Calculated properties

When cubic Cu₂MgSc (space group Fm3̄m) is calculated with LDA, the heat of formation is -0.2 eV/atom. When tetragonal CsHRb₂Te (space group P4/mmm) is calculated with PET-OMat-S (machine-learned potential), the bulk elastic modulus is 12 GPa. When tetragonal AgCd₂Nb (space group P4/mmm) is calculated with PBEsol (remark: without LO-TO splitting), the highest Γ-point phonon frequency is 187 1/cm. When chalcopyrite AgGaTe₂ ((110)-plane biaxial strain: -3%) is calculated with r2SCAN, the strain-induced change in total energy is 13.50 meV/atom and the avg. in-plane stress (+ = tension) is -2.346 GPa. When monoclinic BBaLaS₄ (space group C2/m) is calculated with DD-RSH-CAM+SOC, the theoretical smallest direct gap is 3.526 eV. When B2 AlRh (space group Pm3̄m) is calculated with optB88-vdW, the DOS within ~0.2 eV of EF is 0.304 states/eV per atom and the mean Fermi speed is 4.635 10⁵ m/s. When monoclinic Au₄PdSc (space group C2/m) is calculated with PET-OMAD-S (machine-learned potential) (remark: without LO-TO splitting), the highest Γ-point phonon frequency is 218 1/cm. We ran HSE06+D3(BJ) on monoclinic AsIS (space group C2/m) (remark: without LO-TO splitting) and found that its highest Γ-point phonon frequency is 387 1/cm.